Calculated properties

1. bare Ru(0001) versus methylated amorphous SiO2 (a model of SiOCH), with 2.8 Si-CH3 and 1.4 OH per nm², initial uptake of RuO4 after the inhibitor trimethoxy(propyl)silane (100 Pa; a layer with a one-molecule gap in each cell wherever it stays), precursor at 10 Pa: transition-state theory on r2SCAN+rVV10 (no better than guessing on published processes) (remark: this method missed its lab check on sticking probabilities; first steps on ideal surfaces, not a film's selectivity; one patch of a glass that a learned potential made; the slab may have a lower form; this approach missed its lab check on selectivity; uptake on Ru(0001) may be too high; uptake on SiOCH may be too low) log10 of the relative uptake rate on Ru(0001) versus SiOCH at 150 °C 13.2, log10 of the relative uptake rate on Ru(0001) versus SiOCH at 250 °C 11.5, log10 of the relative uptake rate on Ru(0001) versus SiOCH at 350 °C 10.2